Simulation summary

low-cristobalite SiO2 (101) facet terminated by single silanols at 4.9/nm², C atom (in C2H6Ga; bonded to 3 H and C) of the adsorbed product of the step O-GaEt2* → O-GaHEt* + CH2=CH2 (earlier: GaEt3 binds at O-H and loses Et as C2H6), adsorbed at an areal density of 0.61/nm² | PBEsol ΔSCF on r²SCAN+rVV10 geometries (remark: not checked against measurements; the product may have lower forms) | core-level C 1s binding-energy shift (relative to C bonded to 3 H and C in gaseous GaEt3) -0.44 eV